Computed values

Task: estimate the r²SCAN result for amorphous germanium-antimony-tellurium-selenium (34 at.% Ge, 23 at.% Sb, 22 at.% Te and 21 at.% Se) (remark: a learned potential made the glass).
Answer: static dielectric constant 27.882